Calculated properties

Within r2SCAN, Zn$_3$Se$_2$Te (space group Imm2, No. 44) (remark: without LO-TO splitting) is found to have a highest Γ-point phonon frequency of 216 cm⁻¹.